Simulation summary

rhombohedral bismuth nickel scandium oxide BiNi2ScO6 (R3) | r2SCAN+U | phonon contribution to the Helmholtz free energy (T = 50 K) 64 meV atom⁻¹ | phonon contribution to the Helmholtz free energy (T = 100 K) 62 meV atom⁻¹ | phonon contribution to the Helmholtz free energy (T = 200 K) 54 meV atom⁻¹ | phonon contribution to the Helmholtz free energy (T = 298 K) 39 meV atom⁻¹ | phonon contribution to the Helmholtz free energy (T = 600 K) -45 meV atom⁻¹ | phonon contribution to the Helmholtz free energy (T = 1000 K) -213 meV atom⁻¹
KBeF3 (P212121) | DFT-r2SCAN | phonon contribution to the Helmholtz free energy (T = 50 K) 64 meV atom⁻¹ | phonon contribution to the Helmholtz free energy (T = 100 K) 61 meV atom⁻¹ | phonon contribution to the Helmholtz free energy (T = 200 K) 47 meV atom⁻¹ | phonon contribution to the Helmholtz free energy (T = 298 K) 26 meV atom⁻¹ | phonon contribution to the Helmholtz free energy (T = 600 K) -77 meV atom⁻¹ | phonon contribution to the Helmholtz free energy (T = 1000 K) -268 meV atom⁻¹